Computed values

freestanding HfO₂ membrane with (1̄01) faces and 8 cation layers, derived from the monoclinic P21/c polymorph, 35 Å² surface cell, 3 H₂O added to each of the top and bottom faces by one-shot HSE06 on r²SCAN+rVV10 orbitals and geometries (remark: the same calculation in r2SCAN+rVV10 missed its lab check) -> γ_surf (mean of both faces, relative to the crystal and free H2O at 0 K) -0.21 J m-2
a free-standing (001) film of 6 cation layers cut from tetragonal (P42/nmc) Hf0.5Zr0.5O2, indexed on a 3.6 × 3.6 × 5.2 Å cell, Hf and Zr in alternate planes, at +1.5% biaxial strain, bare by LDA on r²SCAN+rVV10 geometries (remark: not checked against measurements; it may have no barrier to the lower form; only metastable) -> γ_surf (mean of both faces, relative to the equally strained crystal) 1.61 J m-2, relative energy (unstrained monoclinic P21/c bulk taken as zero) 585.1 meV per cation, unsigned vacuum potential jump ΔV_vac between opposite faces 0.00 eV